Calculated properties

With DFT (r2SCAN), we obtain for thiospinel zinc thiochromite (remark: the highest polar mode's) a TO phonon at Γ of 370 cm⁻¹.
Calculations on β-dipotassium chromate with r²SCAN+D4 (remark: the highest polar mode's) yield a TO phonon at Γ of 980 cm⁻¹.
Experimentally, PbF2 (Fm-3m) has a zone-centre TO phonon of 106 cm⁻¹ (fluorite, 298 K). Calculations on fluorite-type lead difluoride with revPBE yield a TO phonon at Γ of 74.9 cm⁻¹.
When CaS (Fm-3m) is measured, the zone-centre TO phonon is 229 cm⁻¹. With OFR2, we obtain for rock-salt CaS (space group Fm-3m) a TO phonon at Γ of 235 cm⁻¹.
As measured, PbTe (Fm-3m) has a zone-centre TO phonon of 32 cm⁻¹. With BEEF-vdW, we obtain for rock-salt lead monotelluride (space group Fm-3m, cubic) (remark: negative for an imaginary frequency, though too near zero to be told from a real one) a TO phonon at Γ of -13.0 cm⁻¹.
Experimentally, GaN (F-43m) has a zone-centre TO phonon of 555 cm⁻¹ (zincblende, 298 K, Raman). With RPBE, we obtain for zinc-blende gallium mononitride (space group F-43m, cubic) a TO phonon at Γ of 503 cm⁻¹.
With HSE06+D3, we obtain for spinel CdCr2O4 (space group Fd-3m) (remark: the highest polar mode's) a TO phonon at Γ of 621 cm⁻¹.
Experiment gives AlP (F-43m) a zone-centre TO phonon of 54.6 meV (300 K). Calculations on cubic aluminum monophosphide with HSEsol yield a TO phonon at Γ of 448 cm⁻¹.
Measurements on CaF2 (Fm-3m) find a zone-centre TO phonon of 266 cm⁻¹ (fluorite, F1u mode, infrared). Calculations on alpha-calcium difluoride with HSEsol yield a TO phonon at Γ of 263 cm⁻¹.
Calculations on cubic perovskite potassium trifluorocobaltate(II) with AM05 (remark: the highest polar mode's) yield a TO phonon at Γ of 409 cm⁻¹.
Calculations on matlockite-type bismuthyl chloride with r²SCANh (remark: the highest polar mode's) yield a TO phonon at Γ of 498 cm⁻¹.
In the lab, LiCl (Fm-3m) shows a zone-centre TO phonon of 191 cm⁻¹ (table mostly at 300 K). Calculations on rock-salt lithium chloride (space group Fm-3m, cubic) with vdW-DF3-opt2 yield a TO phonon at Γ of 204 cm⁻¹.
With DFT (PBEsol), we obtain for trippkeite (copper(II) metaarsenite) (remark: the highest polar mode's) a TO phonon at Γ of 721 cm⁻¹.
Calculations on double perovskite barium magnesium tungstate with revPBE (remark: the highest polar mode's) yield a TO phonon at Γ of 554 cm⁻¹.
Experiment gives AgF (Fm-3m) a zone-centre TO phonon of 5.1 THz (NaCl structure). Calculations on rock-salt AgF (space group Fm-3m) with r²SCAN+rVV10 yield a TO phonon at Γ of 206 cm⁻¹.
As measured, KCl (Fm-3m) has a zone-centre TO phonon of 143 cm⁻¹ (table mostly at 300 K). With optB86b-vdW, we obtain for B1 muriate of potash a TO phonon at Γ of 150 cm⁻¹.
Calculations on tetragonal lithium yttrium fluoride with DFT (PBE) (remark: the highest polar mode's) yield a TO phonon at Γ of 404 cm⁻¹.
With r²SCAN0, we obtain for rutile zinc(II) fluoride (space group P42/mnm, tetragonal) (remark: the highest polar mode's) a TO phonon at Γ of 398 cm⁻¹.
Calculations on TmPO4 (space group I41/amd) with DFT (PBE) (remark: the highest polar mode's) yield a TO phonon at Γ of 1018 cm⁻¹.
In the lab, CdO (Fm-3m) shows a zone-centre TO phonon of 270 cm⁻¹ (cubic). Calculations on rock-salt cadmium monoxide with vdW-DF-cx yield a TO phonon at Γ of 260 cm⁻¹.
In experiments on TlBr (Pm-3m), the zone-centre TO phonon is 43 cm⁻¹ (infrared reflectivity oscillator fit). Calculations on CsCl-type thallous bromide (space group Pm-3m, cubic) with r²SCAN-L yield a TO phonon at Γ of 35.6 cm⁻¹.
As measured, CsI (Pm-3m) has a zone-centre TO phonon of 62.5 cm⁻¹ (infrared optical spectra). Calculations on CsCl-type CsI (space group Pm-3m) with RPBE yield a TO phonon at Γ of 31.2 cm⁻¹.
When AlSb (F-43m) is measured, the zone-centre TO phonon is 318 cm⁻¹ (ZnS structure, infrared reflectivity oscillator fit). With B3LYP, we obtain for cubic AlSb (aluminium antimonide) (space group F-43m, cubic) a TO phonon at Γ of 307 cm⁻¹.
Calculations on cubic Nd2Zr2O7 (neodymium zirconium oxide) (space group Fd-3m, cubic) with revPBE (remark: the highest polar mode's) yield a TO phonon at Γ of 465 cm⁻¹.
With PBEsol+U, on the crystal relaxed again in that, we obtain for rhombohedral CuCrO2 (copper(I) chromite) (space group R-3m, rhombohedral) (remark: the highest polar mode's) a TO phonon at Γ of 698 cm⁻¹.
Experiment gives SrSe (Fm-3m) a zone-centre TO phonon of 141 cm⁻¹. With vdW-DF-cx, we obtain for rock-salt strontium monoselenide a TO phonon at Γ of 139 cm⁻¹.
In experiments on ZnS (F-43m), the zone-centre TO phonon is 273 cm⁻¹ (cubic, 298 K, infrared absorption). With optB88-vdW, we obtain for cubic zinc(II) sulfide a TO phonon at Γ of 265 cm⁻¹.
In the lab, SrO (Fm-3m) shows a zone-centre TO phonon of 227 cm⁻¹. Calculations on rock-salt strontium monoxide with MS2 yield a TO phonon at Γ of 224 cm⁻¹.
Calculations on rutile manganous fluoride with RPBE (remark: the highest polar mode's) yield a TO phonon at Γ of 291 cm⁻¹.
In experiments on CsBr (Pm-3m), the zone-centre TO phonon is 73.26 cm⁻¹ (300 K). Calculations on B2 caesium bromide with SCAN yield a TO phonon at Γ of 71.6 cm⁻¹.
Calculations on elpasolite cesium sodium iron chloride with r²SCAN+U+rVV10 (remark: the highest polar mode's) yield a TO phonon at Γ of 265 cm⁻¹.
Experimentally, ZnO (P63mc) has a zone-centre TO phonon of 380 cm⁻¹ (wurtzite, A1, bulk sample, Raman spectroscopy). With DFT (r2SCAN), we obtain for wurtzite ZnO (space group P63mc) (remark: the highest polar mode's) a TO phonon at Γ of 398 cm⁻¹.